DFT results

PET-OMat-S+D3(BJ) (machine-learned potential) gives MgCdZn4Se6 in P3m1, no. 156 (-2.25% uniaxial strain along [1-100], other dimensions held) a total energy per atom referenced to zero strain of 3.551 meV/atom and a uniaxial stress (tension positive) of -2.112 GPa.
DFT-PBEsol predicts that La3GdIn4 in P4/mmm, no. 123 has a net magnetization of 0.89 μ_B/atom.